{"compound": "YPd₂Ga", "space_group": "Pnma, orthorhombic", "system": "(101) slab", "method": "r2SCAN", "workfunction [eV]": 3.13}
{"compound": "MgAl₃C₃", "space_group": "P6₃/mmc, hexagonal", "system": "(101̄2) slab", "method": "r2SCAN", "workfunction [eV]": 4.05}
{"compound": "K2Pd3Sb", "space_group": "R-3m", "system": "(10-11) surface", "method": "r2SCAN", "workfunction [eV]": 2.14}
{"compound": "Ir3P2", "space_group": "P-4m2", "system": "(111) surface", "method": "r2SCAN", "workfunction [eV]": 5.08}
{"compound": "Ba3Ir4Sn4", "space_group": "I-43m", "system": "(110) surface", "method": "r2SCAN+rVV10", "workfunction [eV]": 2.36}
{"compound": "BaPtSi₃", "space_group": "I4mm, tetragonal", "system": "(110) slab", "method": "PBE", "workfunction [eV]": 3.51}
{"compound": "PdTlPbBi", "space_group": "Cmc2₁, orthorhombic", "system": "(100) slab", "method": "r2SCAN+rVV10", "workfunction [eV]": 3.77}
{"compound": "BaLu₃Ir₄", "space_group": "P4/mmm, tetragonal", "system": "(001) slab", "method": "r2SCAN", "workfunction [eV]": 1.69}
{"compound": "Mg₄Ga₃B₆", "space_group": "Pmmm, orthorhombic", "system": "(001) slab", "method": "r2SCAN", "workfunction [eV]": 4.30}
{"compound": "La₂PtIn", "space_group": "Fm3̄m, cubic", "system": "(110) slab", "method": "PBE", "workfunction [eV]": 2.84}
{"compound": "PtBe", "space_group": "P4/mmm, tetragonal", "system": "(102) slab", "method": "PBE", "workfunction [eV]": 4.88}
{"compound": "Sn₄As₃", "space_group": "R3̄m, rhombohedral", "system": "(101̄4) slab", "method": "r2SCAN+rVV10", "workfunction [eV]": 4.31}
{"compound": "AcMg₃", "space_group": "Fm3̄m, cubic", "system": "(110) slab", "method": "PBE", "workfunction [eV]": 3.46}
{"compound": "B2 OsSi", "system": "(100) slab", "method": "PBE", "workfunction [eV]": 4.55}
{"compound": "La₂Co", "space_group": "Pnnm, orthorhombic", "system": "(001) slab, no spin", "method": "PBE", "workfunction [eV]": 2.78}
{"compound": "LuPt₂Si₂", "space_group": "I4/mmm, tetragonal", "system": "(103) slab", "method": "r2SCAN+rVV10", "workfunction [eV]": 4.36}